[ωB97X] rhombohedral BiAu3Na2RbP [R3m]: calculated minimum vertical band gap = 4.704 eV
[rSCAN] BiSbTe3 [C2/m]: mean density of states in a window of roughly ±0.2 eV centred on EF = 0.100 states/eV per atom
[DFT (PBEsol)] cubic Pt7Zr [Fm-3m], +1.5% uniaxial strain along [111]: mean density of states in a window of roughly ±0.2 eV centred on EF = 0.998 states/eV per atom, strain-induced change in total energy = 2.823 meV/atom, σ (uniaxial, tension positive) = 3.954 GPa
[MACE-MPA-0 (machine-learned potential)] Nb3Mn2Pd [P4/mmm]: elastic constant C44 = 41.07 GPa, νH = 0.385, polycrystalline longitudinal sound velocity = 5.532 km/s, aggregate shear-wave velocity VS = 2.389 km/s, ΘD (elastic) = 323.3 K